DFT results

| Formula | System | Theory | Remark | Result |
|---|---|---|---|---|
| α-cristobalite SiO2(101) surface with a single-silanol density of 4.9 nm⁻² | reaction O-Mg(EtCp)* + O3 → O-Mg(EtCpO3)* (oxidant's insertion; following O-H* + Mg(EtCp)2 → O-Mg(EtCp)* + EtCpH; the grafted Mg is bonded to one O and one OH of the surface), 1.63 nm² cell | r²SCAN+rVV10 | - | distance between C and O at the transition state, the shorter of two bonds the reaction forms 1.61 angstrom; TS bond distance C-O, longer of the two bonds formed in the reaction 2.39 angstrom; lower-bound estimate of the transition structure's imaginary frequency 112 cm-1 |
| bare Ru(0001) | band of the W-C stretch of C bonded to O, Ru and W (mixed with the skeletal bend at C bonded to O and W; skeletal bend at W bonded to four C and four Ru; 2 modes per cell) at the reacting site after the step W(CO)5* → W(CO)4* + CO* (earlier: W(CO)6 dissociates at its bond to CO), 1.0 nm² cell | r²SCAN+rVV10 | the product may have lower forms | avg. bond length (stretching bonds) 2.005 angstrom; k_∥ (Cartesian, interatomic, along the bond) 12.3 eV/Å²; fraction of the band's vibrational character from the assigned motion 23 % |
| wurtzite Zn0.67Mg0.33O doped with In (4.17% of cation sites), charge-compensated by cation vacancies (2.08% of cation sites) | stress-free, one quasi-random Zn29Mg16In2O48 cell | LDA | not checked against measurements | longitudinal acoustic velocity along c (open circuit) 6.42 km/s |
| Sb-doped MgZnO2 (Pmc2₁) with 3.12% of the Zn sites replaced by Sb (6.6×10²⁰ cm⁻³) | ordered alloy, periodic array of neutral dopants, at the undoped r2SCAN lattice, site symmetry m, no spin-orbit coupling | r2SCAN | not checked against measurements; another form is close in energy, and other methods may prefer it | Sb p level center in the CB above the VBM 4.50 eV; bottom of the Sb p level in the conduction band (above the valence band edge) 4.20 eV; top of the Sb-p-derived conduction-band states above the valence band maximum 4.91 eV; electron occupancy of the resonant Sb p level in the conduction band 0.0 %; share on Sb of the Sb p level in the conduction band 37 % |